Compound & Space group & Case & Method & Remark & Result \\
\hline
Mg15AuC24 & Cm & - & PBEsol & doubtful: the moment doesn't fit the electron count, so bands are partly filled on this k-mesh & calculated largest spacing between adjacent energy levels near the Fermi level 0.723 eV; calculated HOMO-LUMO energy gap ΔEHL 0.000 eV \\
InAl7PAs7 & Cm & neutral V_As (site 4 of 5), 32-atom supercell & HSE06 & - & calculated largest spacing between adjacent energy levels near the Fermi level 0.474 eV; calculated HOMO-LUMO energy gap ΔEHL 0.000 eV \\
CaMg2S3 & Immm & neutral V_Mg, 30-atom supercell & PBEsol & - & calculated largest spacing between adjacent energy levels near the Fermi level 2.985 eV; calculated HOMO-LUMO energy gap ΔEHL 0.000 eV \\
Li3Tl12S2F13 & P1 & close pair & HSE06 & - & calculated largest spacing between adjacent energy levels near the Fermi level 2.585 eV; calculated HOMO-LUMO energy gap ΔEHL 2.585 eV \\
orthorhombic LaTaO4 & - & Rh_Ta, dopant: Rh, 12.5% & r²SCAN & doubtful & calculated largest spacing between adjacent energy levels near the Fermi level 1.632 eV \\
Ag2HgSiSe2Te2 & C2 & Zn_Hg, substituted fraction x = 1/4 & B1WC & - & calculated largest spacing between adjacent energy levels near the Fermi level 0.961 eV; calculated HOMO-LUMO energy gap ΔEHL 0.961 eV \\
K2NiF4-type Rb2NiF4 & - & neutral V_Rb, 28-atom supercell & DD-RSH-CAM & doubtful: the run may have ended in a false, metastable or unconverged electronic or spin state & calculated largest spacing between adjacent energy levels near the Fermi level 3.832 eV; calculated HOMO-LUMO energy gap ΔEHL 3.832 eV; largest on-site spin moment 1.863 μ_B \\
HgIn2Se2Te2 & C2 & Ga_In (site 1 of 2), substituted fraction x = 1/10 & PBEsol & - & calculated largest spacing between adjacent energy levels near the Fermi level 0.364 eV; calculated HOMO-LUMO energy gap ΔEHL 0.364 eV \\
Al4CO4 & Cmc2_1 & P_Al (site 1 of 3), dopant: P, 12.5% & HSE06 & - & calculated largest spacing between adjacent energy levels near the Fermi level 3.896 eV; calculated HOMO-LUMO energy gap ΔEHL 3.896 eV \\
Na2Pd3O4 & Immm & Cu_Pd (site 2 of 2), substituted fraction x = 1/12 & HSE06 & doubtful: a hybrid seldom loses a moment, so this one has probably kept a false state from its start & calculated largest spacing between adjacent energy levels near the Fermi level 1.371 eV; calculated HOMO-LUMO energy gap ΔEHL 0.000 eV; net μ_spin per cell 0.000 μ_B; largest on-site spin moment 0.000 μ_B \\
YGe2TaO8 & I-4m2 & S_O (site 1 of 2), dopant: S, 3.12% & TM & - & calculated largest spacing between adjacent energy levels near the Fermi level 2.920 eV; calculated HOMO-LUMO energy gap ΔEHL 2.920 eV \\
Hf2Zr2S7Se & P3m1 & neutral Hf_i, 48-atom supercell & DD-r²SCANH & - & calculated largest spacing between adjacent energy levels near the Fermi level 0.523 eV; calculated HOMO-LUMO energy gap ΔEHL 0.000 eV \\
Cu2ZnSiSe2Te2 & C2 & - & r²SCAN+SOC & - & calculated largest spacing between adjacent energy levels near the Fermi level 0.626 eV; calculated HOMO-LUMO energy gap ΔEHL 0.626 eV \\
Pb3Hf2SnO9 & P3m1 & - & HSE06 & - & calculated largest spacing between adjacent energy levels near the Fermi level 4.170 eV; calculated HOMO-LUMO energy gap ΔEHL 4.170 eV \\
Sr4HfO6 & R-3c & neutral V_Sr (6-fold site), 44-atom supercell & r²SCAN+D3(BJ) & - & calculated largest spacing between adjacent energy levels near the Fermi level 4.330 eV; calculated HOMO-LUMO energy gap ΔEHL 0.000 eV \\
Li3SbS3 & R-3 & - & HSE06 & - & calculated largest spacing between adjacent energy levels near the Fermi level 2.719 eV; calculated HOMO-LUMO energy gap ΔEHL 2.719 eV \\